Calculated properties

antiperovskite Ca3PbO [Pm-3m] by PBE0 => calculated VBM–CBM gap 0.8 eV
CrBr3, nanosheet, +1% biaxial strain in its plane by optB86b-vdW => ionization potential (IP) 6.4 eV
Mn3Ni3Sn2 [Amm2], +2.4% biaxial strain in the (001) plane, other dimensions held by SevenNet-l3i5 (machine-learned potential) => strain energy E_s 13.28 meV atom⁻¹, half-trace of the in-plane stress tensor (compression negative) 6.077 GPa
ScPb2SbO6 [Fm-3m] by AM05 (remark: without LO-TO splitting) => top zone-centre optical mode 803 1/cm
In2Al2As3P [#42] by DFT-r2SCAN => calculated VBM–CBM gap 1.4 eV
Ag2Cu7Sn2Bi [#156] by SevenNet-l3i5 (machine-learned potential) (remark: doubtful: it relaxed to a cell whose proportions differ from the given one's by over 8%) => C11 124.4 GPa, C12 95.38 GPa, C13 70.67 GPa, C33 89.67 GPa, C44 -0.99 GPa
K2ClBr [#166], -3% biaxial strain in the (0001) plane by r2SCAN+rVV10 => cell volume per atom 32 A^3/atom
InGa3As3Sb [#25] by DFT-r2SCAN (remark: doubtful: it includes the strain energy of another functional's geometry) => formation energy from the elements -0.3 eV atom⁻¹
ZrSnTe4 [#164] by DFT (LDA) => average DOS within approximately ±0.2 eV of the Fermi level 0.368 states/eV per atom
WTe2 [#205] by PW91 => average DOS within approximately ±0.4 eV of the Fermi level 1.255 states/eV per atom
gamma-TaNO, -1.5% uniaxial strain along [010] by DFT-PBEsol => CBM effective mass 0.75 m₀
GeSi2N4 [#11], +1.6% uniaxial strain along [010], other dimensions held by DFT-PBEsol => average nearest-neighbor distance ⟨d_NN⟩ 1.755 Å, shortest N–neighbor distance in the first coordination shell 1.735 Å, maximum first-shell bond length around nitrogen 1.856 Å